{"compound": "dissociation of gas-phase NbF5(OH2) on electron capture into neutral F and a loose fragment complex of overall formula NbF4(OH2)⁻", "method": "PBE0-D3(BJ)//ωB97X-D3(BJ)", "remark": "not checked against measurements", "0 K thermochemical threshold energy [eV]": 4.11}
{"compound": "gas-phase dissociative electron attachment e⁻ + TeCl(NEtMe) → Te(NEtMe) + Cl⁻", "method": "ωB97M-V//ωB97X-D3(BJ)", "remark": "not checked against measurements", "0 K thermochemical threshold energy [eV]": -0.84}
{"compound": "gas-phase reaction SiCl3(NHEt) → SiHCl3 + HN=CHMe", "method": "r²SCAN-D4//PBE0-D3(BJ)", "remark": "not checked against measurements", "one-step activation enthalpy at 298 K [kJ/mol]": 278.6}
{"compound": "MoH2F4 → MoHF4 + H (gas phase)", "method": "CCSD(T)//ωB97X-D3(BJ)", "remark": "not checked against measurements", "bond dissociation energy at 0 K [eV]": 1.59}
{"compound": "gas-phase abstraction Ir(MeCp)(cod) + H → Ir(cyclo[CH2CH2CHCHCH2CHCHCH])(MeCp) + H2", "system": "cod: 1,5-cyclooctadiene", "method": "r²SCAN-D4//ωB97X-D3(BJ)", "remark": "the same calculation in ωB97M-V missed its lab check on transition metals' reaction enthalpies", "enthalpy change from reactants to products at 298 K [kJ/mol]": -68.5}
{"compound": "w-Al0.67Sc0.33N:Y with Y at 16.7% of cation sites", "system": "film orientation (0001), 0% biaxial strain, Al24Sc16Y8N48 simulation cell, one quasi-random structure", "method": "r²SCAN+rVV10", "mean Z*_⊥(N), perpendicular to c [e]": -2.89, "mean c-axis Born effective charge of N [e]": -3.03}
{"compound": "amorphous In-Zn oxide (In:Zn = 1:1)", "system": "O atom (bonded to 4 Zn at 1.89 to 2.04 Å), defect-free, quenched sample 4", "method": "r²SCAN with semicore states", "remark": "such values missed their lab check; a learned potential made the glass", "C_Q(¹⁷O) [MHz]": -2.54}
{"compound": "the reaction CCH2CHCCCH2CHC* + O* → CCHCH2CCCHCHC* + OH* on Ir(111)", "method": "harmonic transition-state theory on r²SCAN+rVV10//rev-vdW-DF2", "remark": "the same calculation in rev-vdW-DF2 missed its lab check on barriers", "log10 of the forward reaction rate per site in s⁻¹ at unit coverages and 200 °C": 0.5, "log10 of the forward reaction rate per site in s⁻¹ at unit coverages and 300 °C": 2.8, "log10 of the forward reaction rate per site in s⁻¹ at unit coverages and 400 °C": 4.3, "log10 of the reverse rate coefficient in s⁻¹ per surface site at 300 °C, for unit coverages of the reacting species": 2.8}
{"compound": "TiN(111) with 1 ML NH on the next N sites and adsorbed ZrCl4", "system": "adsorbed without dissociation, 1.08/nm²", "method": "vdW-DF2", "remark": "not checked against measurements; an idealized termination", "E_ad (negative values indicate attraction to the surface) [eV]": -0.67}
{"compound": "amorphous In-Ga-Zn oxide (In:Ga:Zn = 2:2:1)", "system": "O atom (neighbours Ga at 1.92 Å (which has 5 O), In at 2.05 Å (5 O), In at 2.12 Å (6 O)), defect-free, quenched sample 4", "method": "r²SCAN ΔSCF", "remark": "not checked against measurements; a learned potential made the glass", "ΔBE(O 1s) relative to the O mean in the defect-free film [eV]": -0.56}
{"compound": "gas-phase DEA reaction e⁻ + H2O2 → OH⁻ + OH", "system": "parent molecule: hydrogen peroxide", "method": "r²SCAN-D4//ωB97X-D3(BJ)", "remark": "not checked against measurements", "0 K thermochemical threshold energy [eV]": 0.32}
{"compound": "O vacancy in the vicinity of the a-InGaZnO4/a-Al2O3 interface", "system": "layer: amorphous Al2O3, distance from interface 1: 2.0 Å, bonded atoms: 2 Al + 1 In", "method": "HISS", "remark": "one site in one model; a metastable level in HSE06; the same calculation in HSE06 missed its lab check", "thermodynamic charge-state transition energy (+1/0) measured from the valence band top of amorphous InGaZnO4 [eV]": 2.92}
{"compound": "gas-phase dissociative electron attachment e⁻ + GeMe2(NH2) → GeMe(NH2)⁻ + CH3", "method": "CCSD(T)//ωB97X-D3(BJ)", "remark": "not checked against measurements", "0 K thermochemical threshold energy [eV]": 1.49}
{"compound": "the intermediate in the aqueous cleavage of the Si-Cl bond of Si(SiH3)3-Cl (a cluster model of silicon after a halogen's etch) by F⁻", "system": "2 further explicit waters, etchant at 1 mol/L, associative path; at this point: adduct", "method": "ωB97M-V/SMD//B3LYP-D4", "Si-Cl WBO (bond to leaving group)": 0.24, "IAO charge on the central Si atom [e]": 0.47, "IAO atomic charge on the departing Cl atom [e]": -0.71, "Wiberg bond order of the new Si–F bond": 0.46}
{"compound": "rutile SnO2", "system": "Cd atom occupying a Sn lattice site (Cd(Sn)), in the q = -2 charge state", "method": "r2SCAN", "remark": "such values missed their lab check", "mean O 1s BE shift vs. defect-free bulk in the initial-state approximation (4 atoms 2.2 Å from the defect centre, lower-valued of 2 groups at this distance) [eV]": -1.62, "initial-state O 1s core-level binding energy shift relative to the pristine crystal, averaged over 2 atoms at 2.2 Å from the defect center (higher value of 2 inequivalent site types at that distance) [eV]": -1.43, "mean initial-state O 1s binding energy shift of 4 atoms at 3.6 Å from the defect centre, relative to the pristine crystal [eV]": -0.62}
{"compound": "Ge", "space_group": "Fd-3m", "system": "interstitial Ag at the extrinsic stacking fault on (111), charge +1", "method": "r²SCAN (VASP)", "remark": "not checked against measurements", "segregation energy at the most favorable site in or next to the fault (negative if bound) [eV]": -0.240}
{"compound": "4H-SiC", "space_group": "P63mc, No. 186", "system": "Mn atom occupying a Si lattice site (Mn(Si)), 4H polytype, charge +1, spin 1, on the hexagonal site of Si, about C3v symmetry, nucleus: C with 4 Si at 1.88 to 1.89 Å, 3.62 Å from the atom with the most spin, mean of 3 alike", "method": "HSE06", "remark": "may be spin-contaminated", "carbon-13 contact hyperfine coupling [MHz]": 0.51, "b(¹³C) (where A∥ = a + 2b) [MHz]": 0.60, "net spin within the atom's Voronoi cell [electrons]": -0.001, "l = 1 component of the spin population in the atom's PAW sphere [electrons]": -0.001}
{"compound": "C5H8NO4⁻ in water", "system": "singlet, protonated at amine N; ligand, in any protonation state: L-glutamate", "method": "ωB97M-V/SMD//B3LYP-D4 with 12 explicit outer waters", "mean total intrinsic atomic orbital (IAO) charge of the outer-shell waters [e]": -0.42}
{"compound": "reaction Ru(Me-amd)2* + H* → Ru(Me-amd)* + HMe-amd* on Ru(10-15)", "system": "HMe-amd: N,N'-dimethylacetamidine, Me-amd: N,N'-dimethylacetamidinate", "method": "harmonic transition-state theory on r²SCAN+rVV10//rev-vdW-DF2", "remark": "the same calculation in rev-vdW-DF2 missed its lab check on barriers; the barrier may be far too high, as the path may not begin at the reactant's lowest pose", "log10 of the forward reaction rate per site in s⁻¹ at unit coverages and 200 °C": -2.8, "log10 of the forward reaction rate per site in s⁻¹ at unit coverages and 300 °C": 0.1, "log10 of the forward reaction rate per site in s⁻¹ at unit coverages and 400 °C": 2.1}
{"compound": "(001)-oriented silicon with a chemisorbed hydrogen adlayer (2×1 reconstruction)", "system": "reaction Ga(CH3)3(g) + H* → Ga(CH3)2* + CH4(g) (exchange with a surface group; the two bonds swap partners) at a surface Si atom, calculated in a cell of 2.36 square nanometers", "method": "transition-state theory on r²SCAN+rVV10", "remark": "not checked against measurements", "log_10 r for barrier crossing from the gas phase (r in s⁻¹ per unoccupied site, p = 1 Torr, T = 400 °C)": -3.9, "log_10 r for barrier crossing from the gas phase (r in s⁻¹ per unoccupied site, p = 1 Torr, T = 600 °C)": -2.7, "log_10 r for barrier crossing from the gas phase (r in s⁻¹ per unoccupied site, p = 1 Torr, T = 800 °C)": -1.9, "log_10 r for barrier crossing from the gas phase (r in s⁻¹ per unoccupied site, p = 1 Torr, T = 1000 °C)": -1.4, "decadic logarithm of the unimolecular rate constant (s⁻¹) for reaction of the adsorbed complex at 400 °C": 4.3, "decadic logarithm of the unimolecular rate constant (s⁻¹) for reaction of the adsorbed complex at 600 °C": 6.0}
{"compound": "freestanding (111)-oriented Hf0.5Zr0.5O2 thin film 5 cation layers thick, cut from the ferroelectric orthorhombic Pca2_1 phase", "system": "polar axis c, Hf and Zr in alternate planes, with 1 × (O replaced by N on the positive face and H⁺ added on the negative face) per 45 Å² cell", "method": "r²SCAN+rVV10", "remark": "not checked against measurements", "mid-film polar off-centering as a proportion of bulk, measured along the bulk off-centering direction [%]": 103, "magnitude of the cation off-centring relative to the anions, parallel to the surface, at the centre of the film [Å]": 0.239, "out-of-plane cation displacement relative to the anions at the slab centre (towards the positive face) [Å]": 0.176}
{"compound": "an isolated pair of neutral Li and Br atoms", "system": "lowest electronic state found, head-on collision, by centre-of-mass energy", "method": "scalar-relativistic ωB97M-V", "remark": "not checked against measurements", "distance of closest approach at 1 eV [Å]": 1.458, "distance of closest approach at 3 eV [Å]": 1.385, "distance of closest approach at 10 eV [Å]": 1.218, "distance of closest approach at 30 eV [Å]": 0.971, "distance of closest approach at 100 eV [Å]": 0.681, "distance of closest approach at 300 eV [Å]": 0.477}
{"compound": "Si-Si bond cleavage in Si(SiH3)2(OH)-SiH3 (a cluster model of silicon) by H2F3⁻ in aqueous solution", "system": "3 additional explicit waters, etchant concentration 1 mol/L, associative mechanism, alternative to the lowest-energy path located", "method": "ωB97M-V/SMD//B3LYP-D4", "remark": "this method missed its lab check", "activation free energy at 25 °C (largest rise from the reactants or any earlier minimum) [kJ/mol]": 84.9}
{"compound": "C at the coincidence-site interface formed by joining Rh(111) to Ti(0001)", "system": "one solute per 1.00 nm² of interface, lattice-matched at 16:13 surface cells with a 13.9° twist, mismatch strain of 1.6% and 1.6% taken up by Ti", "method": "r2SCAN", "remark": "this method missed its lab check; an idealized interface, with no sites tried inside the Ti; a lower structure may exist; the conductor would break within itself first", "change in ideal work of separation per segregant atom, Rice-Wang thermodynamic model, segregant on the Ti fracture surface (negative if embrittling) [eV]": -1.04, "solute-induced change in work of separation, with the solute on the Ti side after fracture [J/m2]": -0.17}
{"compound": "rhombohedral YOF", "space_group": "R-3m, No. 166", "system": "B atom occupying an Y lattice site (B(Y))", "method": "r2SCAN", "remark": "this charge state isn't settled", "d_NN(B–O) at q = +3 [Å]": 1.43, "magnitude of the B displacement from its lattice site for defect charge +3 [Å]": 1.04, "d_NN(B–O) at q = +2 [Å]": 1.46, "magnitude of the B displacement from its lattice site for defect charge +2 [Å]": 0.97, "d_NN(B–O) at q = 0 [Å]": 1.51, "magnitude of the B displacement from its lattice site for defect charge 0 [Å]": 0.97}
{"compound": "amorphous SiO2/amorphous InGaZnO4 heterostructure", "system": "O atom (bonded to 1 Si at 1.61 Å, 1 In at 2.02 Å and 1 Zn at 2.30 Å; 2.6 Å from the defect's centre; 0.5 Å into the amorphous SiO2 from the interface) at an O vacancy with added F (charge +1; 2.1 Å into the amorphous SiO2 from the interface) in a stack", "method": "r²SCAN ΔSCF on HSE06 geometries", "remark": "atoms' shifts narrowly missed their lab check; one small model of the interface; includes a wider rearrangement of the stack; atoms move off their sites; includes this model's interface dipole", "O 1s binding energy shift relative to the average inside the defect-free amorphous InGaZnO4 [eV]": 0.89}
{"compound": "c-BN", "system": "Mo in an interstitial position (Mo(i)), using elemental reference phases for the atomic chemical potentials", "method": "rev-vdW-DF2 with HSE06 band edges", "remark": "a lower state may be missing; not converged with the cell's size; not checked against measurements", "defect formation energy at mid-gap [eV]": 17.68, "ground-state defect charge for E_F − E_V = E_g/2 [e]": 0.00}
{"compound": "amorphous SiO2 with 4.1 OH per nm²", "system": "tetrakis(tert-butoxo)hafnium adsorbed on a full inhibitor layer of butylphosphonic acid (bound by BuPO3H2 + OH* → PC4H10O3* + H2O; 3.4 per nm²), less one molecule per cell,, 1.45 nm² cell", "method": "r²SCAN+rVV10", "remark": "one patch of a glass that a learned potential made; the slab has a lower form", "minimum interatomic distance between O of the adsorbed molecule and H of the substrate surface [Å]": 2.25, "closest Hf···O contact, Hf of the molecule to O of an inhibitor [Å]": 2.35, "vertical distance of the precursor's Hf above the undisturbed layer's highest heavy atom [Å]": -2.7, "net Bader charge of the adsorbed molecule [e]": 0.02}
{"compound": "amorphous InGaZnO4", "system": "O atom (bonded to 1 In, 1 Ga and 1 Zn; 3.58 Å from the defect) at interstitial H (charge +1; as a hydroxyl; nearest metals Zn at 2.5 Å, Zn at 2.5 Å, In at 2.6 Å, In at 2.8 Å and In at 3.1 Å)", "method": "r2SCAN", "remark": "such values missed their lab check; a learned potential made the glass; includes a lasting rearrangement of the glass; the sign means little, as η is near 1", "C_Q(¹⁷O) [MHz]": 5.16, "η (EFG)": 0.97}
{"compound": "isolated system of one neutral helium atom and one neutral sulfur atom", "system": "lowest state found, head-on (180° c.m. scattering), c.m. energies", "method": "scalar-relativistic r²SCAN", "remark": "not checked against measurements", "distance of closest approach at 1000 eV [Å]": 0.1763, "distance of closest approach at 3000 eV [Å]": 0.0893}
{"compound": "an isolated pair of neutral C and Ru atoms", "system": "lowest electronic state found, the interaction energy over the bare nuclei's repulsion", "method": "scalar-relativistic r²SCAN", "remark": "not checked against measurements", "screening function at an interatomic distance of 0.45 Å": 0.0872, "screening function at an interatomic distance of 0.5 Å": 0.0718, "screening function at an interatomic distance of 0.6 Å": 0.0490, "screening function at an interatomic distance of 0.7 Å": 0.0324, "screening function at an interatomic distance of 0.8 Å": 0.0203, "screening function at an interatomic distance of 0.9 Å": 0.0121}
{"compound": "amorphous HfO2 between TaN(001) electrodes with 4.8 more O per nm²", "system": "O atom (bonded to 2 Ta at 2.16 to 2.23 Å and 2 Hf at 2.22 to 2.31 Å; 1.8 Å from the defect's centre; 1.9 Å into the amorphous HfO2 from the electrode's outer plane) at an O vacancy (2.0 Å into the amorphous HfO2 from the electrode's outer plane) in a stack", "method": "LAK ΔSCF on r²SCAN geometries", "remark": "atoms' shifts narrowly missed their lab check; one small model of the interface; the stack has a lower, rebuilt form; includes a wider rearrangement of the stack; atoms move off their sites; a lower structure may be missing", "O 1s core-level shift relative to the same atom in the defect-free structure [eV]": 0.08}